DFT results

Q: What does r2SCAN give for cubic ordered InSe0.75S0.25 (#221) (uniaxial strain ε = -1.5% along [111]) (remark: without LO-TO splitting)?
A: The maximum zone-center phonon frequency (no LO-TO splitting) is 154 cm^-1.

Task: estimate the PBE result for tetragonal InLiTe4Zn2 (#121) (pressure: 0.5 GPa).
Answer: mean atomic volume 31.1 A^3/atom

Task: estimate the PET-MAD-S 1.6+D3(BJ) (machine-learned potential) result for 2H-CuInO2 (#194).
Answer: frequency of the lowest Γ-point optical mode (negative values denote imaginary frequencies) 34.28 cm^-1

Task: estimate the SevenNet-l3i5 (machine-learned potential) result for tetragonal ordered In0.2Ga0.8As (#119) (biaxially strained by -3% in the (110) plane).
Answer: mean atomic volume 24.1 A^3/atom